Simulation summary

1. Na2ZnGeO4 (Pc): DFT (r2SCAN) e33,max 0.95 C/m2, maximum longitudinal piezoelectric coefficient d33 16.9 pC/N, maximum longitudinal piezoelectric voltage coefficient 206.0 mV m/N, max. piezoelectric shear coefficient d_shear 26.0 pC/N, hydrostatic piezoelectric coefficient dh 3.9 pC/N, maximum electromechanical coupling coefficient k_t² 12.3 %
2. Bi2FeGaO6 (bismuth iron gallium oxide) (R3): r2SCAN+U e33,max 5.23 C/m2, maximum longitudinal piezoelectric coefficient d33 143.5 pC/N, max. piezoelectric shear coefficient d_shear 281.75 pC/N, hydrostatic piezoelectric coefficient dh 28.8 pC/N, lowest eigenvalue of the piezoelectric strain tensor d_3jk (field along polar axis 3) 5.5 pC/N, maximum effective transverse piezoelectric coefficient e31,f 7.90 C/m2